[PW6B95-D3(BJ)//ωB97X-D3(BJ)] addition channel of the gas-phase MoOF4 + SiH4 reaction leading to Mo(SiH3)(OH)F4 (remark: not checked against measurements): activation enthalpy at 298 K relative to the separated reactants on the singlet surface = 218.3 kJ mol⁻¹
[PBE0-D3(BJ)//ωB97X-D3(BJ)] protolysis reaction IrF6(g) + HN(CH3)2(g) → Ir(N(CH3)2)F5(g) + HF(g) (remark: the same calculation in ωB97M-V missed its lab check on activation energies; spin-contaminated; strong spin-orbit coupling is left out): activation enthalpy ΔH‡ at 298 K for the doublet pathway from isolated reactants = 21.1 kJ mol⁻¹
[CCSD(T)//ωB97X-D3(BJ)] protolysis reaction TiCl4(g) + (CH3)2NNH2(g) → Ti(CH3N(CH3)NH)Cl3(g) + HCl(g) (remark: the same calculation in ωB97M-V missed its lab check on activation energies; its basis overbinds saddles with such heavy atoms, so the barrier is probably too low): activation enthalpy at 298 K relative to the separated reactants on the singlet surface = 8.6 kJ mol⁻¹
[CCSD(T)//ωB97X-D3(BJ)] addition channel of the gas-phase OsO4 + H2O reaction leading to OsO3(OH)2 (remark: not checked against measurements; its basis overbinds saddles with such heavy atoms, so the barrier is probably too low): activation enthalpy at 298 K relative to the separated reactants on the singlet surface = 111.7 kJ mol⁻¹
[optB88-vdW//PBE0-D3(BJ)] gas-phase reaction AlH(CH3)2 → AlH(CH2) + CH4 (remark: the same calculation in ωB97M-V missed its lab check on main-group barriers): transition-state enthalpy relative to reactants at 298 K, one step = 292.7 kJ mol⁻¹
[r²SCAN-D4//PBE0-D3(BJ)] gas-phase reaction RuHF4 → RuF3 + HF (remark: not checked against measurements; a lower saddle may have been missed): HTS − H_reactants at 298 K, single step = 74.3 kJ mol⁻¹
[CCSD(T)//PBE0-D3(BJ)] gas-phase reaction SnH3(SiMe3) → SnH2 + SiHMe3 (remark: not checked against measurements): HTS − H_reactants at 298 K, single step = 121.1 kJ mol⁻¹
[PBE0-D3(BJ)] gas-phase reaction PdCp2 + H2O → PdCp(OH) + CpH (remark: not checked against measurements; the saddle lies below the separated products; a ground state's spin is unsure; the barrier from the reactants' complex may be much higher): ΔH‡ (298 K), one step, relative to separated reactants = 109.0 kJ mol⁻¹, ΔS_act at 298 K, 1 bar (one step, reactants at infinite separation) = -134 J/(mol K)